DFT results

compound  system  method  remark  isotropic ¹⁴N hyperfine coupling a [MHz]  axial ¹⁴N hyperfine coupling b (A∥ = a + 2b) [MHz]
hexagonal BN  pair made of a vacant N site and C replacing N, at the measured lattice, charge +1, spin 1/2, about Cs symmetry, nucleus: N with 3 B at 1.41 to 1.47 Å, 2.48 Å from the atom with the most spin  r²SCAN on HSE06 geometries  in a test radical the isotropic part was over 25% off the all-electron value  2.94  2.57